DFT results

DFT (r2SCAN) gives an O atom (of a hydroxyl; neighbours In at 2.12 Å (which has 6 O), In at 2.12 Å (5 O), In at 2.64 Å (6 O); H at 0.972 Å; 0.97 Å from the defect) at two interstitial H from a split H2 (charge 0; as one H on metal and a hydroxyl; the metals nearest to either H are In at 1.8 Å, Ga at 2.3 Å, In at 2.7 Å, In at 2.7 Å and In at 2.8 Å) in amorphous In-Ga oxide (In:Ga = 1:1) (remark: such values missed their lab check; a learned potential made the glass) a ¹⁷O QCC (C_Q) of -5.64 MHz and a quadrupolar asymmetry of 0.69.
ωB97M-V/C-PCM//B3LYP-D4 gives the aqueous cleavage of the Si-N bond of Si(NH2)2(OH)-NHSiH3 (a cluster model of silicon nitride) by OH⁻ (6 further explicit waters, etchant at 1 mol/L, associative path) (remark: this method missed its lab check) a ΔG(isolated reactants → H-transfer TS4) at 25 °C of 43.6 kJ/mol, a ΔG for forming the fourth intermediate, an adduct, from the isolated reactants at 25 °C of 38.6 kJ/mol, a G(TS5) − G(separated reactants) for Si–N scission and H transfer at 25 °C of 41.9 kJ/mol and a Gibbs free energy of the product complex relative to the separated reactants at 25 °C of -27.0 kJ/mol.
rev-vdW-DF2 predicts that atomic Cl adsorbed on Co/Si-terminated CoSi(100) precovered with 1.3 iPr-amd per nm² (1.56 nm² cell, iPr-amd: N,N'-diisopropylacetamidinate) has a shortest Cl–Co bond length between adsorbate and surface of 2.30 Å and a shortest Cl–Si bond length between adsorbate and surface of 2.47 Å.
rev-vdW-DF2 predicts that AlBr$_{2}$Cl* on Al-terminated D0₂₃ (tI16) ZrAl$_{3}$(110) (remark: this method missed its lab check) has an adsorbate binding energy (negative = attractive) of -2.33 eV and a formation energy relative to Al(s), HBr(g), HCl(g) and H$_{2}$(g) of -5.32 eV.
DFT (r2SCAN) predicts that the $\mathrm{In_{Si}}$–$\mathrm{Ni_{i}}$ center in Si-I (spin magnetic moments of 0 and 1 μB in charge states +1 and 0, respectively) (remark: such energies were too low in their lab check) has a vertical luminescence energy for conduction-band electron capture, initial defect charge +1 of 0.67 eV, an E$_{abs}$ for electron photoemission to the conduction band from q = 0 (vertical) of 0.77 eV and a vertical photoionisation energy for hole release from charge state +1 of 0.10 eV.
hybrid DFT (HSE06) gives the point defect $\mathrm{Bi_{Hf}}$ in monoclinic HfO$_{2}$ (P2$_{1}$/c) (charge 0, spin 1/2, about C1 symmetry, nucleus: O with 3 Hf at 2.11 to 2.24 Å and 1 Bi at 2.33 Å, 2.33 Å from the atom with the most spin) (remark: this charge is never the stable one) an oxygen-17 hyperfine interaction tensor eigenvalue closest to zero of -20.1 MHz, a ¹⁷O A-tensor eigenvalue of intermediate magnitude of -20.1 MHz, a ¹⁷O principal hyperfine coupling constant (largest in magnitude) of -52.3 MHz and a core contribution to the ¹⁷O Fermi contact term of 8.53 MHz.
dielectric-dependent r2SCAN hybrid on r2SCAN geometries gives V on Al's site at the threading mixed (a+c) dislocation in AlN (P63mc) (Burgers vector 1/3⟨11-23⟩, line along [0001], glide plane (1-100), lowest core structure found, one defect per 10.0 Å of line) (remark: the same calculation in r2SCAN missed its lab check in Si; may not be converged with the cell's size) an E$_{b}$ to the dislocation (q = 0, E$_{b}$ > 0 attractive) of 1.04 eV.
r2SCAN+rVV10//rev-vdW-DF2 gives the reaction SiH3CH3* → SiH2CH3* + H* on Si-terminated tetragonal MoSi2(112) precovered with 2.4 (CH3)3CN per nm² (1.65 nm² cell) (remark: the same calculation in rev-vdW-DF2 missed its lab check on clean surfaces' barriers; the clean surface's cell may differ in width; it binds differently on the clean surface) a ΔE$_{TS}$ relative to the clean surface (gas-phase reference for both) of 0.84 eV.
DFT (r2SCAN) gives a Zn atom (neighbours O at 1.87, 1.89 and 1.94 Å; nearest metal Ga at 2.65 Å; 2.23 Å from the defect) at an O vacancy (charge +2; the missing O was bonded to 1 In and 2 Zn; nearest metals Zn at 1.9 Å, Zn at 2.2 Å, Zn at 2.6 Å, In at 3.0 Å and In at 3.4 Å) in amorphous InGaZnO_x (In/Ga/Zn molar ratio 1/1/4) (remark: such values missed their lab check; a learned potential made the glass) a ⁶⁷Zn C_Q of 47.0 MHz and a quadrupolar asymmetry of 0.57.
RPBE//r2SCAN+rVV10 predicts that the ligand transfer F* + SiCl(CH3)3 → Cl* + SiF(CH3)3, which hands Cl to a top Si atom (originally bonded to 3 N and 1 F) on (0001) surface of β-Si$_{3}$N$_{4}$ covered with 6.0 F/nm² and 6.0 NH/nm² (1.50 nm² supercell) (remark: r2SCAN+rVV10 missed its lab check on barriers) has an intrinsic activation energy (relative to the adsorbed reactant) of 3.02 eV, an apparent activation barrier relative to the separated reactants of 3.25 eV, a barrier for the reverse step, starting from the adsorbed products of 2.62 eV and an effective barrier including desorption, defined as the largest rise from any state to a later state of 3.25 eV.
HSE06 on r2SCAN geometries predicts that an O atom (bonded to 1 In and 3 Zn at 1.91 to 2.18 Å) in amorphous In-Zn-O with In:Zn = 1:5 (melt-quench model no. 4, without defects) (remark: such values missed their lab check; a learned potential made the glass) has a ¹⁷O QCC (C_Q) of 2.16 MHz.
HSE06 on r2SCAN+rVV10 geometries gives monolayer AgScP$_{2}$S$_{6}$ with a CuInP$_{2}$S$_{6}$-type structure (upward dipole, relaxed starting from a polar structure) (remark: not checked against measurements; it has no polar well) a calculated band-gap energy of 3.06 eV.
HSE06 on r2SCAN geometries gives interstitial C at the C core of the 90° Shockley partial in SiC (F$\bar{4}$3m) (Burgers vector 1/6⟨112⟩, line along ⟨110⟩, glide plane (111), core structure: glide set, with the double-period reconstruction, one defect per 12.3 Å of line) (remark: not checked against measurements) a thermodynamically stable defect charge state at the core, midgap Fermi level of 0.00 e, an equilibrium charge state q in the bulk for E$_{F}$ = E$_{VBM}$ + E$_{g}$/2 of 1 e, an ε(+1/0) − E$_{VBM}$,bulk at the core of 0.83 eV, an ε(0/-1) − E$_{VBM}$,bulk at the core of 2.08 eV, a charge transition level ε(+2/+1) in the bulk, relative to the VBM of 1.03 eV and a charge transition level ε(+1/0) in the bulk, relative to the VBM of 1.74 eV.
ωB97M-V/C-PCM//B3LYP-D4 gives aqueous Si-Si hydrolysis in SiGe modeled as the SiF$_{3}$-Si(SiH$_{3}$)$_{2}$GeH$_{3}$ cluster (model with 3 extra explicit waters, reacting associatively in pure water) (remark: this method missed its lab check; the change with temperature is unreliable) a lg(k/s⁻¹) per bond from Eyring theory in pure H2O at 80 °C of -1.2 and a lg(k/s⁻¹) per bond from Eyring theory in pure H2O at 160 °C of -0.1.
DFT (PBEsol) predicts that the Sn_3 cluster on a 1T-HfS$_{2}$ monolayer (most favorable adsorption geometry found, cluster unreacted with the surface) (remark: the same calculation in r2SCAN+rVV10 missed its lab check; the program warned about an electronic state) has a cohesive energy per atom of the adsorbed cluster, including its bonding to the surface, vs. free atoms (positive = bound) of 2.70 eV.
hybrid DFT (HSE06) predicts that the point defect $\mathrm{Zn_{Ge}}$ in tetragonal GeO$_{2}$ (spin magnetic moments of 1 and 0 μB in charge states -1 and -2, respectively) has a mass-weighted displacement ΔQ between charge states -1 and -2 of 0.94 amu^½ Å and a max. atomic displacement, -1/-2 of 0.06 Å.
DFT (r2SCAN) predicts that a dangling bond on an As atom back-bonded to two Ga atoms close to the As-terminated GaAs(001)/Al$_{2}$O$_{3}$ interface (0.7 Å into the GaAs from interface 1, the upper As-terminated (001) face of GaAs against Al2O3, total charge 0, reaction: among the atoms of As-H + HF, a step that breaks As-H and F-H and forms As-As and H-H) (remark: one path at one site in one model; not checked against measurements) has a final-state energy relative to the isolated neutral passivated site and gas-phase HF of -1.68 eV.
ωB97M-V//ωB97X-D3(BJ) gives the protolytic elimination of HCl from RuHCl$_{3}$ + H$_{2}$ to form RuH$_{2}$Cl$_{2}$ in the gas phase an Eckart tunnelling factor κ for the highest singlet-path TS at 100 °C of 1.1, an Eckart tunnelling factor κ for the highest singlet-path TS at 200 °C of 1.1, an Eckart tunnelling factor κ for the highest singlet-path TS at 300 °C of 1 and an Eckart tunnelling factor κ for the highest singlet-path TS at 400 °C of 1.
DFT (r2SCAN) predicts that an O atom (bonded to 2 In, 1 Ga and 1 Zn; 3.53 Å from the defect) at an O vacancy with one H 2.1 Å away (charge -1; as H on metal; the missing O was bonded to 1 In and 2 Ga; the metals nearest to the vacant site are Ga at 1.6 Å, Ga at 1.6 Å, In at 2.3 Å, Ga at 3.5 Å and Ga at 3.8 Å) in amorphous InGaZnO_x (In/Ga/Zn molar ratio 2/3/1) (remark: such values missed their lab check; a learned potential made the glass; metals trap two of the electrons, and in HSE06 such forms are almost never as stable as charge +1) has a ¹⁷O QCC (C_Q) of -2.37 MHz and a quadrupolar asymmetry of 0.26.
LAK on r2SCAN geometries predicts that a Ga atom (neighbours O at 1.86, 1.88 and 2.01 Å; nearest metal Zn at 2.61 Å; 2.84 Å from the defect) with the most spin in its sphere at an O vacancy holding one H (charge 0; as H on metal; the missing O was bonded to 1 In and 2 Ga; nearest metals Ga at 1.7 Å, In at 2.2 Å, Ga at 2.8 Å, Ga at 2.8 Å and Ga at 3.3 Å) in amorphous InGaZnO_x (In/Ga/Zn molar ratio 1/3/2) (remark: not checked against measurements; a learned potential made the glass; the isotropic part lacks core polarization; this form is never the stable one in HSE06) has a ⁶⁹Ga isotropic hyperfine coupling constant of 3618 MHz, a ⁶⁹Ga hyperfine tensor principal component with the smallest absolute value of 3538 MHz, an intermediate-magnitude ⁶⁹Ga A-tensor principal component of 3540 MHz and a ⁶⁹Ga HFC tensor principal value of greatest magnitude of 3776 MHz.
RPBE//rev-vdW-DF2 predicts that adsorbed SiH$_{2}$I$_{2}$ on Si-terminated Mo$_{3}$Si(110) carrying 7.4 pre-adsorbed Br per nm² (supercell area of 1.35 nm²) (remark: the same calculation in rev-vdW-DF2 missed its lab check on clean surfaces) has an adsorbate binding energy (negative = attractive) of 0.29 eV.
harmonic transition-state theory on r2SCAN+rVV10//rev-vdW-DF2 predicts that the reaction cyclo[CCHCHCHCH]* → cyclo[CCCHCHCH]* + H* on Mo/N-terminated β-Mo2N(001) (remark: the same calculation in rev-vdW-DF2 missed its lab check on barriers) has a log10 k$_{f}$(200 °C) in s⁻¹ of 8.1, a log10 k$_{f}$(300 °C) in s⁻¹ of 9.0, a log10 k$_{f}$(400 °C) in s⁻¹ of 9.7 and a log₁₀(k_−1/s⁻¹), reverse step, per site with θ = 1 for each reacting adsorbate, T = 300 °C of 7.2.
HSE06 ΔSCF gives a Zn atom (bonded to 3 O at 1.82 to 1.93 Å; 3.4 Å from the defect's centre; 1.6 Å into the amorphous In3GaZn2O8 from the interface) at an O vacancy with 2 Al in place of 2 Hf beside it (charge 0; 1.1 Å into the amorphous HfO2 from the interface) in a stack of amorphous HfO$_{2}$ on an amorphous In$_{3}$GaZn$_{2}$O$_{8}$ substrate (remark: atoms' shifts narrowly missed their lab check; one small model of the interface; includes a wider rearrangement of the stack; atoms move off their sites) an E$_{B}$ − ⟨E$_{B}$⟩ for Zn 2p (average taken inside the amorphous In$_{3}$GaZn$_{2}$O$_{8}$ without the defect) of 0.80 eV.
HSE06-D3(BJ)//r2SCAN+rVV10 gives the etch step (*Ge)2SiCl2 + Cl(g) → (*Ge)SiCl3 + *Ge• (Cl• breaking the Si-Ge back bond, from the Si side; once the site has reacted with 1 Cl2) on Si$_{0.5}$Ge$_{0.5}$(100) (2×1) reconstruction with one Cl on each atom of the dimers (Si site, starting bonds (Å): Cl 2.03, Cl 2.09, Ge 2.37, Ge 2.43, cell 1.22 nm²) (remark: this method missed its lab check on barriers; a higher saddle may lie on the way; includes the strain of a crowded layer; one random arrangement of the alloy; semilocal DFT tends to lower or remove radicals' barriers; the path was followed in a higher electronic state; the saddle covers only a later part of the step; the saddle may be that of another motion) an intrinsic activation energy (relative to the adsorbed reactant) of 0.02 eV.